formula  symmetry  case  theory  remark  result
Pd2AgScIn2  I4mm  -  r2SCAN  -  DOS near EF (about ±0.4 eV) 0.316 states/eV per atom; ΔH_mix relative to In2ScPd3 (P4/mmm) and In2ScAg3 (P4/mmm) -5.778 meV per atom
YNbN2  P63/mmc  V substituting for Nb, 1 in 8  PBEsol  -  DOS near EF (about ±0.4 eV) 0.045 states/eV per atom
Ag3FeF7  Cmmm  -  r2SCAN  not the ground state  DOS near EF (about ±0.4 eV) 0.344 states/eV per atom; degree of spin polarisation around EF 56.47 %; largest local spin magnetic moment μ_spin 4.133 Bohr magnetons
Ti2Co4GaAl  P4/mmm  -  r2SCAN  -  DOS near EF (about ±0.4 eV) 0.381 states/eV per atom; degree of spin polarisation around EF 71.22 %; largest local spin magnetic moment μ_spin 0.811 Bohr magnetons
SrIrO4  C2/c  -  MGGAC  -  DOS near EF (about ±0.4 eV) 0.721 states/eV per atom
Sc3Ge2  R-3  Ti_Sc center (13-fold site), 1/18 substitution  r2SCAN  -  DOS near EF (about ±0.4 eV) 0.664 states/eV per atom
InNb4C2Se  P-6m2  N_C center, 12.5% N substitution  LAK  -  DOS near EF (about ±0.4 eV) 0.432 states/eV per atom
AlPd4La  Cmmm  -  TM  -  DOS near EF (about ±0.4 eV) 0.370 states/eV per atom
1T-niobium diselenide  P-3m1  -  optB88-vdW  -  DOS near EF (about ±0.4 eV) 0.570 states/eV per atom
ScZrGa4  Imm2  Ta substituting for Sc, 25% Ta  HSE06  -  DOS near EF (about ±0.4 eV) 0.237 states/eV per atom
ZrVCo4  F-43m  neutral Co-on-V antisite, 24-atom cell  PBEsol  doubtful  DOS near EF (about ±0.4 eV) 1.533 states/eV per atom; degree of spin polarisation around EF -38.40 %; total magnetic moment per cell 10.71 Bohr magnetons; largest local spin magnetic moment μ_spin 1.597 Bohr magnetons
Al6GaAg2  C2/m  neutral Ga_Al center (next to 4 Ag, 7 Al and 1 Ga), periodic cell with 27 atoms  r2SCAN  -  DOS near EF (about ±0.4 eV) 0.384 states/eV per atom